Formula	System	Functional	Remark	Result
a-Ga-Zn-O (cation ratio Ga:Zn = 1:1)	O atom (bonded to 3 Ga; 3.65 Å from the defect) at interstitial H (charge +1; as a hydroxyl; nearest metals Zn at 2.3 Å, Ga at 2.3 Å, Zn at 2.4 Å, Ga at 2.6 Å and Ga at 2.6 Å)	r2SCAN	such values missed their lab check; a learned potential made the glass	¹⁷O C_Q 6.09 MHz; quadrupole asymmetry parameter η 0.59
amorphous 1:4:1 indium-gallium-zinc oxide	O atom (bonded to 1 In and 2 Ga; 3.24 Å from the defect) at an O vacancy (charge 0; the missing O was bonded to 2 Ga and 1 Zn; nearest metals Ga at 1.5 Å, Ga at 1.6 Å, Zn at 2.2 Å, Zn at 3.6 Å and Zn at 3.6 Å)	LAK on r2SCAN geometries	such values missed their lab check; a learned potential made the glass	¹⁷O C_Q 5.39 MHz
a-In-Ga-O (cation ratio In:Ga = 1:1)	O atom (bonded to 1 In and 2 Ga; 2.06 Å from the defect) at an O vacancy (charge +2; the missing O was bonded to 1 In and 2 Ga; nearest metals Ga at 1.8 Å, In at 1.9 Å, Ga at 2.9 Å, Ga at 3.2 Å and In at 3.7 Å)	LAK on r2SCAN geometries	such values missed their lab check; a learned potential made the glass	¹⁷O C_Q 5.76 MHz
a-In-Zn-O (cation ratio In:Zn = 2:1)	O atom (bonded to 2 In and 2 Zn; 3.34 Å from the defect) at an O vacancy (charge 0; the missing O was bonded to 3 In and 1 Zn; nearest metals In at 1.7 Å, In at 2.2 Å, Zn at 2.3 Å, In at 2.7 Å and Zn at 3.4 Å)	HSE06 on r2SCAN geometries	such values missed their lab check; a learned potential made the glass; it may ionize in a larger cell	¹⁷O C_Q 2.22 MHz
amorphous 2:1:3 indium-gallium-zinc oxide	O atom (bonded to 2 In and 1 Zn; 3.99 Å from the defect) at an O vacancy (charge 0; the missing O was bonded to 3 In; nearest metals In at 1.9 Å, In at 2.0 Å, In at 2.6 Å, Ga at 2.7 Å and Ga at 3.2 Å)	HSE06 on r2SCAN geometries	such values missed their lab check; a learned potential made the glass	¹⁷O C_Q 4.99 MHz
amorphous 3:1:1 indium-gallium-zinc oxide	O atom (bonded to 1 In, 1 Ga and 2 Zn; 3.14 Å from the defect) at interstitial H (charge -1; as H on metal; nearest metals Zn at 1.6 Å, Ga at 1.8 Å, In at 3.1 Å, In at 3.3 Å and In at 3.3 Å)	r2SCAN	such values missed their lab check; a learned potential made the glass; usually not the lowest form at this charge	¹⁷O C_Q -2.44 MHz; quadrupole asymmetry parameter η 0.33
amorphous 5:1:3 indium-gallium-zinc oxide	O atom (bonded to 2 In and 2 Zn; 3.00 Å from the defect) at interstitial H (charge +1; as a hydroxyl; nearest metals Zn at 2.6 Å, In at 2.6 Å, In at 2.7 Å, In at 2.7 Å and In at 2.8 Å)	LAK on r2SCAN geometries	such values missed their lab check; a learned potential made the glass	¹⁷O C_Q -1.63 MHz
amorphous 2:1:2 indium-gallium-zinc oxide	O atom (bonded to 1 In, 1 Ga and 2 Zn at 1.96 to 2.18 Å), defect-free, quenched sample 5	r2SCAN	such values missed their lab check; a learned potential made the glass	¹⁷O C_Q -1.94 MHz; quadrupole asymmetry parameter η 0.75
a-Ga-Zn-O (cation ratio Ga:Zn = 1:2)	O atom (bonded to 1 Ga and 3 Zn; 2.97 Å from the defect) at an O vacancy (charge +2; the missing O was bonded to 2 Ga and 2 Zn; nearest metals Zn at 2.1 Å, Ga at 2.2 Å, Ga at 2.5 Å, Zn at 2.6 Å and Zn at 3.1 Å)	LAK on r2SCAN geometries	such values missed their lab check; a learned potential made the glass; includes a lasting rearrangement of the glass; the sign means little, as η is near 1	¹⁷O C_Q -3.62 MHz
a-In-Ga-O (cation ratio In:Ga = 2:1)	O atom (bonded to 2 In and 1 Ga at 1.87 to 2.12 Å), defect-free, quenched sample 3	r2SCAN	such values missed their lab check; a learned potential made the glass	¹⁷O C_Q 4.90 MHz; quadrupole asymmetry parameter η 0.24
a-Ga-Zn-O (cation ratio Ga:Zn = 5:1)	O atom (bonded to 3 Ga; 2.80 Å from the defect) at an O vacancy (charge 0; the missing O was bonded to 2 Ga and 1 Zn; nearest metals Ga at 1.2 Å, Ga at 1.6 Å, Zn at 2.5 Å, Ga at 3.1 Å and Ga at 3.3 Å)	LAK on r2SCAN geometries	such values missed their lab check; a learned potential made the glass	¹⁷O C_Q 5.90 MHz
amorphous In-Zn oxide (In:Zn = 5:1)	O atom (bonded to 4 In at 2.05 to 2.20 Å), defect-free, quenched sample 5	r2SCAN	such values missed their lab check; a learned potential made the glass	¹⁷O C_Q 2.83 MHz; quadrupole asymmetry parameter η 0.55
amorphous 1:3:6 indium-gallium-zinc oxide	O atom (bonded to 1 Ga and 3 Zn; 3.04 Å from the defect) at an O vacancy holding one H (charge +1; as H on metal; the missing O was bonded to 1 In, 1 Ga and 2 Zn; nearest metals Zn at 1.9 Å, Zn at 2.0 Å, Ga at 2.4 Å, In at 2.4 Å and Zn at 2.9 Å)	LAK on r2SCAN geometries	such values missed their lab check; a learned potential made the glass	¹⁷O C_Q 3.80 MHz
a-Ga-Zn-O (cation ratio Ga:Zn = 2:1)	O atom (bonded to 2 Ga and 1 Zn; 3.07 Å from the defect) at an O vacancy (charge +2; the missing O was bonded to 2 Ga and 1 Zn; nearest metals Ga at 1.8 Å, Zn at 2.3 Å, Ga at 2.4 Å, Ga at 3.1 Å and Ga at 3.1 Å)	HSE06 on r2SCAN geometries	such values missed their lab check; a learned potential made the glass	¹⁷O C_Q 4.95 MHz
amorphous 3:1:2 indium-gallium-zinc oxide	O atom (bonded to 2 In and 1 Ga; 2.58 Å from the defect) at an O vacancy holding two H (charge 0; as two H on metals; the missing O was bonded to 2 In, 1 Ga and 1 Zn; nearest metals In at 2.0 Å, In at 2.2 Å, Ga at 2.3 Å, Zn at 2.8 Å and Ga at 3.3 Å)	HSE06 on r2SCAN geometries	such values missed their lab check; a learned potential made the glass; includes a lasting rearrangement of the glass	¹⁷O C_Q 5.36 MHz
amorphous 5:1:6 indium-gallium-zinc oxide	O atom (bonded to 1 Ga and 2 Zn; 3.09 Å from the defect) at an O vacancy holding one H (charge -1; as H on metal; the missing O was bonded to 3 In and 1 Ga; nearest metals In at 2.2 Å, In at 2.6 Å, Ga at 2.7 Å, In at 2.8 Å and In at 3.3 Å)	r2SCAN	such values missed their lab check; a learned potential made the glass; it may ionize in a larger cell; metals trap two of the electrons, and in HSE06 such forms are almost never as stable as charge +1	¹⁷O C_Q 5.90 MHz; quadrupole asymmetry parameter η 0.14
a-In-Ga-O (cation ratio In:Ga = 1:5)	O atom (bonded to 1 In and 2 Ga; 2.75 Å from the defect) at interstitial H (charge +1; as a hydroxyl; nearest metals Ga at 2.2 Å, Ga at 2.5 Å, In at 2.6 Å, Ga at 2.8 Å and Ga at 3.0 Å)	LAK on r2SCAN geometries	such values missed their lab check; a learned potential made the glass	¹⁷O C_Q -1.51 MHz
amorphous form of In2O3	O atom (bonded to 4 In; 3.81 Å from the defect) at an O vacancy holding one H (charge +1; as H on metal; the missing O was bonded to 4 In; nearest metals In at 2.2 Å, In at 2.3 Å, In at 2.3 Å, In at 2.6 Å and In at 3.9 Å)	HSE06 on r2SCAN geometries	such values missed their lab check; a learned potential made the glass; the sign means little, as η is near 1	¹⁷O C_Q 2.91 MHz
amorphous 3:2:1 indium-gallium-zinc oxide	O atom (bonded to 2 In and 2 Zn; 3.79 Å from the defect) at an O vacancy (charge 0; the missing O was bonded to 2 In, 1 Ga and 1 Zn; nearest metals Ga at 1.5 Å, In at 2.1 Å, In at 2.6 Å, Zn at 2.9 Å and Zn at 3.0 Å)	HSE06 on r2SCAN geometries	such values missed their lab check; a learned potential made the glass	¹⁷O C_Q 2.79 MHz
amorphous 1:2:1 indium-gallium-zinc oxide	O atom (bonded to 2 Ga and 1 Zn; 2.80 Å from the defect) at an O vacancy holding one H (charge -1; as H on metal; the missing O was bonded to 2 In, 1 Ga and 1 Zn; nearest metals Zn at 1.9 Å, In at 2.3 Å, In at 2.3 Å, Ga at 2.5 Å and In at 3.4 Å)	LAK on r2SCAN geometries	such values missed their lab check; a learned potential made the glass; it may ionize in a larger cell; metals trap two of the electrons, and in HSE06 such forms are almost never as stable as charge +1	¹⁷O C_Q 5.71 MHz
amorphous In-Ga-Zn oxide (In:Ga:Zn = 1:3:2)	O atom (bonded to 2 Ga and 1 Zn; 3.27 Å from the defect) at an O vacancy holding one H (charge +1; as H on metal; the missing O was bonded to 2 Ga and 1 Zn; nearest metals Ga at 1.8 Å, Zn at 2.0 Å, Ga at 2.8 Å, Zn at 3.3 Å and Ga at 3.5 Å)	r2SCAN	such values missed their lab check; a learned potential made the glass; includes a lasting rearrangement of the glass	¹⁷O C_Q 5.87 MHz; quadrupole asymmetry parameter η 0.18
a-In-Zn-O (cation ratio In:Zn = 1:2)	O atom (bonded to 2 In and 2 Zn at 2.02 to 2.15 Å), defect-free, quenched sample 5	r2SCAN	such values missed their lab check; a learned potential made the glass	¹⁷O C_Q -2.18 MHz; quadrupole asymmetry parameter η 0.59
a-In-Zn-O (cation ratio In:Zn = 1:1)	O atom (bonded to 1 In and 3 Zn at 1.92 to 2.14 Å), defect-free, quenched sample 7	r2SCAN	such values missed their lab check; a learned potential made the glass	¹⁷O C_Q 2.28 MHz; quadrupole asymmetry parameter η 0.27
amorphous form of Ga2O3	O atom (bonded to 3 Ga at 1.82 to 1.94 Å) (the higher in coupling of 2 such), defect-free, quenched sample 8	r2SCAN	such values missed their lab check; a learned potential made the glass	¹⁷O C_Q 6.70 MHz; quadrupole asymmetry parameter η 0.25
amorphous 1:1:4 indium-gallium-zinc oxide	O atom (bonded to 2 Ga and 2 Zn; 2.59 Å from the defect) at interstitial H (charge -1; as a hydroxyl; nearest metals Ga at 2.4 Å, Ga at 2.6 Å, Ga at 2.6 Å, Zn at 2.7 Å and Zn at 2.8 Å)	LAK on r2SCAN geometries	such values missed their lab check; a learned potential made the glass; it may ionize in a larger cell; metals trap two of the electrons, and in HSE06 such forms are almost never as stable as charge +1; includes a lasting rearrangement of the glass	¹⁷O C_Q 4.15 MHz
amorphous 10:1:1 indium-gallium-zinc oxide	O atom (bonded to 4 In; 3.35 Å from the defect) at an O vacancy holding one H (charge +1; as H on metal; the missing O was bonded to 3 In and 1 Ga; nearest metals Ga at 1.9 Å, In at 2.3 Å, In at 2.5 Å, In at 2.8 Å and In at 3.5 Å)	r2SCAN	such values missed their lab check; a learned potential made the glass; the sign means little, as η is near 1	¹⁷O C_Q -2.58 MHz; quadrupole asymmetry parameter η 0.94
amorphous In-Zn oxide (In:Zn = 1:5)	O atom (bonded to 1 In and 2 Zn; to 1 In and 3 Zn without the defect; 2.85 Å from the defect) at an O vacancy holding one H (charge -1; as H on metal; the missing O was bonded to 1 In and 3 Zn; nearest metals Zn at 1.6 Å, Zn at 1.9 Å, In at 2.1 Å, Zn at 2.5 Å and Zn at 3.1 Å)	LAK on r2SCAN geometries	such values missed their lab check; a learned potential made the glass; it may ionize in a larger cell; metals trap two of the electrons, and in HSE06 such forms are almost never as stable as charge +1	¹⁷O C_Q 4.13 MHz
a-In-Zn-O (cation ratio In:Zn = 1:3)	O atom (bonded to 4 Zn at 1.97 to 2.08 Å), defect-free, quenched sample 6	HSE06 on r2SCAN geometries	such values missed their lab check; a learned potential made the glass	¹⁷O C_Q -2.49 MHz
amorphous 2:3:1 indium-gallium-zinc oxide	O atom (bonded to 2 In and 1 Ga at 1.85 to 2.19 Å), defect-free, quenched sample 3	HSE06 on r2SCAN geometries	such values missed their lab check; a learned potential made the glass	¹⁷O C_Q 6.08 MHz